First-principles data

Calculations on the reaction Sn-O-H* + SiMe3(NMe2) → Sn-O-SiMe3* + HNMe2 (next cycle's ligand exchange; following O-H* + SnCl4 → O-SnCl3* + HCl and then O-SnCl3* + H2O → O-SnCl2(OH)* + HCl and then O-SnCl2(OH)* + H2O → O-SnCl(OH)2* + HCl and then O-SnCl(OH)2* + H2O → O-Sn(OH)3* + HCl; the grafted Sn is bonded to one O and one OH of the surface) on α-cristobalite SiO2(101) with 4.9 single silanols per nm² (1.63 nm² cell) with r2SCAN+rVV10 (remark: the reference surface relaxed to a lower form; the starting fragment isn't quite the equation's) yield a length of the newly formed Si–O bond in the product of 1.73 Å.